Computed values

Formula	System	Method	Remark	Result
α-cristobalite SiO2(101) surface with 4.9 single silanol groups per nm²	Al atom (bonded to 3 N, and to O of the surface) of intact adsorbed Al(NMe2)3, surface coverage 0.61 nm⁻²	r²SCAN+rVV10	at best metastable, as a reacted form is lower	Al-N bond length (min) 1.81 Å; d_max(Al–N) 1.86 Å; Al–O bond length to the surface 1.93 Å; height above the topmost non-hydrogen atom of the adsorbate-free surface 1.7 Å
aluminum–calcium neutral-atom pair in isolation	lowest state found, referenced to the free atoms	scalar-relativistic LDA	not checked against measurements	pair potential V(r) at r = 1 Å 77.00 eV; pair potential V(r) at r = 1.1 Å 51.59 eV; pair potential V(r) at r = 1.2 Å 34.27 eV; pair potential V(r) at r = 1.3 Å 23.06 eV; pair potential V(r) at r = 1.4 Å 15.83 eV; pair potential V(r) at r = 1.5 Å 11.10 eV
gas-phase reaction BH2(NHtBu) → BH2 + NHtBu	-	a collision-limit estimate on ωB97M(2)//PBE0-D3(BJ)	not checked against measurements	maximum possible log10 k∞ at 200 °C, k∞ in s⁻¹ -44.3; maximum possible log10 k∞ at 300 °C, k∞ in s⁻¹ -33.1; maximum possible log10 k∞ at 400 °C, k∞ in s⁻¹ -25.3
amorphous InGaZnO4	O atom (bonded to 3 In and 1 Ga; 3.79 Å from the defect) at interstitial H (charge -1; as a hydroxyl; nearest metals Zn at 2.3 Å, Ga at 2.5 Å, Zn at 2.8 Å, Ga at 2.9 Å and Ga at 3.2 Å)	LAK on r²SCAN geometries	such values missed their lab check; a learned potential made the glass; it may ionize in a larger cell; metals trap two of the electrons, and in HSE06 such forms are almost never as stable as charge +1; includes a lasting rearrangement of the glass; the sign means little, as η is near 1	¹⁷O NMR quadrupolar coupling parameter C_Q -1.95 MHz